## Im3̄m tungsten(110) covered by Fm3̄m Co₂FeSi(110)
r2SCAN+rVV10 results
interface separation energy: 5.28 J/m²
minimum atom–atom distance between film and substrate: 2.57 Å
ΔΦ (Co₂FeSi relative to W): 0.0115 eV

## Pm3̄m strontium titanate (100) covered by I4̄ Cu₂ZnGeTe₄(001)
r2SCAN+rVV10 results
interface separation energy: 0.867 J/m²
minimum atom–atom distance between film and substrate: 1.79 Å
potential step due to the interface dipole: 2.58 eV

## Fddd titanium disilicide (111) covered by P3̄m1 Co₂AlSi₂(011̄1)
r2SCAN+rVV10 results
interface separation energy: 2.69 J/m²
minimum atom–atom distance between film and substrate: 2.16 Å
ΔΦ (Co₂AlSi₂ relative to TiSi₂): 0.184 eV

## P4₂/nmc zirconia(001) covered by P4/nmm NaMgAs(001)
r2SCAN+rVV10 results
interface separation energy: 0.462 J/m²
minimum atom–atom distance between film and substrate: 2.23 Å
potential step due to the interface dipole: -1.14 eV

## P4/mmm TiAlN2(001) [rock salt (100)] on Pnma Sb2Se3(101)
r2SCAN+rVV10 results
remark: this method failed a lab check: work of separation
interface separation energy: 1.16 J/m²

## R3̄m strontium uranate (011̄2) covered by P3̄m1 neodymium oxyselenide (0001)
r2SCAN+rVV10 results
interface separation energy: 1.73 J/m²
minimum atom–atom distance between film and substrate: 2.36 Å
potential step due to the interface dipole: -0.151 eV

## molybdenum(110) on potassium bromide (001)
r2SCAN+rVV10 results
remark: this method failed a lab check: a work of adhesion's change between two substrates
work of interfacial separation per unit area: 0.470 J/m²
W_adh (upper limit 2 × metal surface energy): 0.471 J/m²
Young's contact angle: 149 deg

## rhodium(111) on scandium phosphate (100)
r2SCAN+rVV10 results
remark: this method failed a lab check: a work of adhesion's change between two substrates
work of interfacial separation per unit area: 0.830 J/m²
W_adh (upper limit 2 × metal surface energy): 0.832 J/m²
Young's contact angle: 134 deg

## P4mm lead titanate (100) covered by Pnma antimony selenide (100)
r2SCAN+rVV10 results
interface separation energy: 0.407 J/m²
minimum atom–atom distance between film and substrate: 2.67 Å
potential step due to the interface dipole: -0.404 eV

## Fm-3m Co2MnSi(110) on Pm-3m KTaO3(110)
r2SCAN+rVV10 results
remark: this method failed a lab check: work of separation
interface separation energy: 1.16 J/m²

## Fd3̄m silicon(110) covered by R3c bismuth ferrite (112̄0)
r2SCAN+rVV10 results
interface separation energy: 2.49 J/m²
minimum atom–atom distance between film and substrate: 1.67 Å
potential step due to the interface dipole: -0.557 eV

## Fm-3m TiC(100) on P2/c MgWO4(010)
r2SCAN+rVV10 results
remark: this method failed a lab check: work of separation
interface separation energy: 0.529 J/m²